| Crystal | Space group | System | Theory | Remark | Result |
|---|---|---|---|---|---|
| IrAl | Pm3̄m, no. 221 | vacancy-assisted Cd migration, substitutional on the Ir site, paired with V_Ir | PBEsol on r²SCAN geometries | not checked against measurements; an upper bound; activation energies built on it missed their lab check | migration energy for three-dimensional diffusion 4.64 eV; highest saddle-point energy for solute jumps, relative to the most stable solute–vacancy pair 1.24 eV |
| diffusion of the pair of substitutional Ti and a vacancy on Ni sites along the Σ9 (221)[1-10] symmetric tilt grain boundary in CsCl-type NiAl | - | - | GGA-PBEsol | not checked against measurements; a path might leave an antisite behind; a lower path may exist | activation energy for migration along [11̄0] 2.34 eV; activation energy for migration along [114̄] 3.08 eV; migration barrier along the easiest direction, referenced to bulk -0.39 eV; migration barrier in the easiest direction minus the bulk's, plus the segregation energy -1.62 eV |
| diniobium nitride (Nb₂N) | P3̄1m, no. 162 | Beᵢ migration | optB86b-vdW on r²SCAN geometries | not checked against measurements | E_m in the (001) plane 1.98 eV; migration energy for three-dimensional diffusion 2.93 eV; formation energy of the highest transition state for Be migration, referenced to bulk Be 3.94 eV |
| diffusion of the Al self-interstitial along the coincidence interface of IrAl(110) with O-terminated α-quartz SiO2(0001) | - | 10:6 heterointerface supercell, azimuthal angle 0°, misfit strain of 1.4% and -0.6% accommodated in SiO₂ | RPBE | the same calculation in r2SCAN missed its lab check; an idealized interface | activation energy for migration along [001] 2.19 eV; activation energy for migration along [11̄0] 1.90 eV; migration barrier along the easiest direction, referenced to bulk 1.40 eV; migration barrier in the easiest direction minus the bulk's, plus the segregation energy -7.75 eV |
| Ti₂CN | I4₁/amd, no. 141 | Gaᵢ migration, ordered alloy | PBEsol on r²SCAN geometries | not checked against measurements | E_m along [100] 1.57 eV; migration energy for three-dimensional diffusion 2.26 eV; formation energy of the highest transition state for Ga migration, referenced to bulk Ga 10.07 eV |
| zirconium nitride (ZrN) | Fm3̄m, no. 225 | vacancy-assisted In migration, substitutional on the N site, paired with V_N | PBEsol on r²SCAN geometries | not checked against measurements; activation energies built on it missed their lab check | migration energy for three-dimensional diffusion 3.17 eV; highest saddle-point energy for solute jumps, relative to the most stable solute–vacancy pair 2.33 eV |
| zirconium disilicide (ZrSi₂) | Cmcm, no. 63 | vacancy-assisted Bi migration, replacing Si, paired with a vacancy on the Si sublattice, axis lengths c < a < b | PBEsol on r²SCAN geometries | not checked against measurements; activation energies built on it missed their lab check | E_m along [100] 1.00 eV; in-plane (010) migration barrier, upper bound 1.01 eV; upper bound on the 3D migration barrier 2.68 eV; highest saddle-point energy for solute jumps, relative to the most stable solute–vacancy pair 0.40 eV |
| diffusion of the pair of substitutional Si and a vacancy on Al sites along the Σ3 (111)[1-10] symmetric tilt grain boundary in CsCl-type RhAl | - | - | GGA-PBEsol | not checked against measurements | activation energy for migration along [11̄0] 2.12 eV; activation energy for migration along [112̄] 2.12 eV; migration barrier along the easiest direction, referenced to bulk -0.16 eV; migration barrier in the easiest direction minus the bulk's, plus the segregation energy -1.54 eV |
| diffusion of the interstitial C along the coincidence interface of NiAl(110) with N-terminated wurtzite AlN(000-1) | - | 8:11 heterointerface supercell, azimuthal angle 12.4°, misfit strain of 3.7% and -2.7% accommodated in AlN | GGA-PBEsol | the same calculation in r2SCAN missed its lab check; an idealized interface; some host atoms leave their sites in the lowest form | activation energy for migration along [001] 1.73 eV; activation energy for migration along [11̄0] 1.32 eV; migration barrier along the easiest direction, referenced to bulk 0.90 eV; migration barrier in the easiest direction minus the bulk's, plus the segregation energy -0.91 eV |
| ZrSiO4 | I41/amd | Ta migration by the interstitial mechanism, path: the lowest for long-range travel along one line, charge +2 | r²SCAN | not checked against measurements | diffusion energy barrier 0.28 eV; activation volume for migration (positive when the barrier increases with pressure) 0.7 Å³ |
| palladium silicide (Pd₂Si) | P6̄2m, no. 189 | vacancy-assisted Hf migration, substitutional on the Pd site, paired with V_Pd | optB86b-vdW on r²SCAN geometries | not checked against measurements; activation energies built on it missed their lab check | E_m in the (001) plane 1.47 eV; upper bound on the 3D migration barrier 1.93 eV; highest saddle-point energy for solute jumps, relative to the most stable solute–vacancy pair 1.47 eV |
| diffusion of the pair of substitutional W and a vacancy on Al sites along the (112)[1-10] symmetric tilt grain boundary in θ-CuAl2 | - | - | r²SCAN | not checked against measurements; the defect's lowest form includes an antisite, and might come apart; a path might leave an antisite behind; may depend on the cell's width; a lower path may exist | activation energy for migration along [11̄0] 2.37 eV; activation energy for migration along [111̄] 2.37 eV; migration barrier along the easiest direction, referenced to bulk 1.05 eV; migration barrier in the easiest direction minus the bulk's, plus the segregation energy -0.20 eV |
| divanadium nitride (V₂N) | P3̄1m, no. 162 | vacancy-assisted Pt migration, on the V sublattice, in a pair with one V vacancy | PBEsol on r²SCAN geometries | not checked against measurements; activation energies built on it missed their lab check | E_m in the (001) plane 2.80 eV; upper bound on the 3D migration barrier 2.92 eV; highest saddle-point energy for solute jumps, relative to the most stable solute–vacancy pair 1.43 eV |
| diffusion of the interstitial O along the coincidence interface of Si-terminated CoSi2(111) with β-Si3N4(0001) | - | matched at 4:1 surface cells, rotated by 0°, Si3N4 strained by -1.2% and -1.2% | r²SCAN | this method missed its lab check; an idealized interface; depends on the coverage, as the cell is narrow | activation energy for migration along [1̄01] 2.95 eV; activation energy for migration along [12̄1] 2.95 eV; migration barrier along the easiest direction, referenced to bulk 1.80 eV; migration barrier in the easiest direction minus the bulk's, plus the segregation energy -0.57 eV |
| diffusion of the pair of substitutional C and a vacancy on N sites along the (10-12) twin boundary in WC-type TaN | - | - | r²SCAN | not checked against measurements | activation energy for migration along [12̄10] 3.40 eV; activation energy for migration along [101̄1̄] 4.43 eV; migration barrier along the easiest direction, referenced to bulk -1.16 eV; migration barrier in the easiest direction minus the bulk's, plus the segregation energy -2.81 eV |
| 3C-silicon carbide | - | Va_Si-mediated Te_Si diffusion, path: the lowest for long-range travel, charge 0 | HSE | depends on the cell's size; not checked against measurements | diffusion energy barrier 5.55 eV; activation volume for migration (positive when the barrier increases with pressure) 12.4 Å³; lowest slope of migration energy vs. tensile biaxial strain in the (001) plane among hop orientations -376 meV/%; biaxial strain sensitivity of the activation energy for migration, (001) plane, tension positive, signed maximum over orientations -34 meV/%; minimum strain derivative of the migration barrier over orientations, uniaxial stress along [110] (tensile strain positive) -204 meV/%; (∂E_m/∂ε)_max over orientations, uniaxial stress along [110], tension positive 48 meV/% |
| Ru2Al3 | I4/mmm | Sn migration by the vacancy mechanism, starting from Sn on Ru's site and a vacancy of Ru, whose lowest pair has Sn moved to Al's site | PBEsol on r²SCAN geometries | not checked against measurements; an upper bound; activation energies built on it missed their lab check | E_m in the (001) plane 3.57 eV; upper bound on the 3D migration barrier 6.50 eV; highest saddle-point energy for solute jumps, relative to the most stable solute–vacancy pair 2.56 eV |
| zirconium (Zr) | P6₃/mmc, no. 194 | vacancy-assisted Ir migration, substitutional on the Zr site, paired with V_Zr | optB86b-vdW on r²SCAN geometries | not checked against measurements | E_m in the (001) plane 1.01 eV; upper bound on the 3D migration barrier 1.08 eV; highest saddle-point energy for solute jumps, relative to the most stable solute–vacancy pair 1.01 eV; vacancy–solute binding energy, positive for attraction 0.29 eV |
| hafnium nitride (HfN) | Fm3̄m, no. 225 | vacancy-assisted In migration, substitutional on the Hf site, paired with V_Hf | r²SCAN | not checked against measurements; activation energies built on it missed their lab check | migration energy for three-dimensional diffusion 4.66 eV; highest saddle-point energy for solute jumps, relative to the most stable solute–vacancy pair 1.76 eV |
| θ-aluminum oxide | C2/m, no. 12 | Moᵢ migration, path: the lowest for long-range travel along one line, charge +2 | HSE | not checked against measurements | diffusion energy barrier 0.93 eV |
| dititanium nitride (Ti₂N) | P4₂/mnm, no. 136 | vacancy-assisted K migration, substitutional on the Ti site, paired with V_Ti | RPBE on r²SCAN geometries | not checked against measurements; activation energies built on it missed their lab check | E_m along [001] 2.92 eV; upper bound on the 3D migration barrier 3.43 eV; highest saddle-point energy for solute jumps, relative to the most stable solute–vacancy pair 2.92 eV |
| titanium nitride (TiN) | Fm3̄m, no. 225 | vacancy-assisted Hf migration, substitutional on the Ti site, paired with V_Ti | PBEsol on r²SCAN geometries | not checked against measurements; activation energies built on it missed their lab check | migration energy for three-dimensional diffusion 4.78 eV; highest saddle-point energy for solute jumps, relative to the most stable solute–vacancy pair 4.78 eV |
| diffusion of the Mo vacancy along the (112)[1-10] symmetric tilt grain boundary in C11b MoSi2 | - | - | RPBE | not checked against measurements | activation energy for migration along [11̄0] 3.23 eV; activation energy for migration along [111̄] 3.61 eV; migration barrier along the easiest direction, referenced to bulk -2.10 eV; migration barrier in the easiest direction minus the bulk's, plus the segregation energy -2.97 eV |
| titanium silicon carbide (Ti₃SiC₂) | P6₃/mmc, no. 194 | vacancy-assisted K migration, substitutional on the Si site, paired with V_Si | RPBE on r²SCAN geometries | not checked against measurements; activation energies built on it missed their lab check | E_m in the (001) plane 0.82 eV; highest saddle-point energy for solute jumps, relative to the most stable solute–vacancy pair 0.53 eV |